Compound & System & Method & Remark & log10(θ) at adsorption-desorption equilibrium for the intact molecule, 400 °C, reactions ignored \\
\hline
clean (100) surface of TiN & MoCl5 adsorbed on a full inhibitor layer of 2,2,6,6-tetramethyl-3,5-heptanedione (enol) (bound by Hthd → C11H19O2* + ½ H2; 1.7 per nm²), less one molecule per cell,, A = 1.78 nm², P = 10 Pa & transition-state theory on rev-vdW-DF2//r2SCAN+rVV10 & not checked against measurements; its electronic state is in doubt; with estimated vibrations & 0.0 \\